Simulation summary

Bi<sub>2</sub>ZnGeO<sub>6</sub> in R3, rhombohedral, keeping the ZnBi<sub>2</sub>SnO<sub>6</sub> lattice; GGA-PBE; calculated band gap: 2.58 eV